Simulation summary

SevenNet-l3i5 (machine-learned potential) gives HfZrN (Cmmm) (biaxially strained by -1.2% in the (100) plane) a total energy per atom referenced to zero strain of 4.493 meV/atom and an average in-plane stress (tensile positive) of -3.799 GPa.
optB88-vdW gives ordered Cd0.5Zn0.5S (R3m) (biaxially strained by -3% in the (0001) plane) a total energy per atom referenced to zero strain of 13.06 meV/atom and an average in-plane stress (tensile positive) of -3.248 GPa.
rev-vdW-DF2 gives Li2HCl (R-3m) (uniaxial [1-100] strain of +3%) a total energy per atom referenced to zero strain of 1.330 meV/atom and a tension-positive uniaxial stress of 1.022 GPa.
PET-MAD-S 1.6+D3(BJ) (machine-learned potential) predicts that Rb2PdC2 (P-3m1) (biaxially strained by -0.75% in the (0001) plane) has a total energy per atom referenced to zero strain of 0.570 meV/atom and an average in-plane stress (tensile positive) of -0.490 GPa.
SevenNet-l3i5 (machine-learned potential) gives Co2PdNi2 (R-3m) (biaxially strained by +1% in the (0001) plane) a total energy per atom referenced to zero strain of 2.765 meV/atom and an average in-plane stress (tensile positive) of 3.647 GPa.
PBEsol predicts that Ti2SO (Imm2) (uniaxial [100] strain of -2%) has a total energy per atom referenced to zero strain of 4.779 meV/atom and a tension-positive uniaxial stress of -6.237 GPa.
PET-MAD-S 1.6 (machine-learned potential) gives ordered Hf0.75Ti0.25C (Cmmm) (+4.5% shear deformation between [010] and [100]) a total energy per atom referenced to zero strain of 12.43 meV/atom and a stress in shear of 7.462 GPa.
GFN1-xTB (tight binding) gives Al4As3Sb (Pmm2) (-2.4% biaxial strain in the (100) plane) a total energy per atom referenced to zero strain of 9.226 meV/atom and an average in-plane stress (tensile positive) of -2.696 GPa.
MACE-MPA-0 (machine-learned potential) predicts that HfTa4C5 (Immm) (uniaxial [001] strain of +0.5%) has a total energy per atom referenced to zero strain of 0.474 meV/atom and a tension-positive uniaxial stress of 2.671 GPa.
PBE+D3(BJ) gives tetradymite-type Sb2SeTe2 (R-3m) (-1% biaxial strain in the (0001) plane) a total energy per atom referenced to zero strain of 1.510 meV/atom and an average in-plane stress (tensile positive) of -0.812 GPa.
Stillinger-Weber (force field) predicts that Cd7ZnS8 (P3m1) (-0.8% biaxial strain in the (11-20) plane) has a total energy per atom referenced to zero strain of 1.362 meV/atom and an average in-plane stress (tensile positive) of -1.137 GPa.
GFN1-xTB (tight binding) predicts that Ga5AlN6 (Cm) (uniaxially strained by -3.6% along [010], zero transverse strain) has a total energy per atom referenced to zero strain of 9.498 meV/atom and a tension-positive uniaxial stress of -6.735 GPa.
CHGNet 0.3.0 (machine-learned potential) predicts that ordered CdTe0.5Se0.5 (P-4m2) (biaxially strained by -3% in the (001) plane) has a total energy per atom referenced to zero strain of 2.620 meV/atom and an average in-plane stress (tensile positive) of -0.429 GPa.
PET-OMat-S (machine-learned potential) gives Ge2N2O (Cmc21) (biaxially strained by +1.6% in the (001) plane) a total energy per atom referenced to zero strain of 5.779 meV/atom and an average in-plane stress (tensile positive) of 3.966 GPa.
GFN1-xTB (tight binding) predicts that a two-dimensional crystal of PtSSe (in-plane ε_xx = ε_yy = -1%) has a total energy per atom referenced to zero strain of 1.741 meV/atom and a mean normal membrane stress (tension positive) of -0.730 N/m.
CHGNet 0.3.0 (machine-learned potential) predicts that ordered Zr0.75Ti0.25Zn2 (R3m) (uniaxially strained by +2.25% along [0001], zero transverse strain) has a total energy per atom referenced to zero strain of 3.036 meV/atom and a tension-positive uniaxial stress of 2.602 GPa.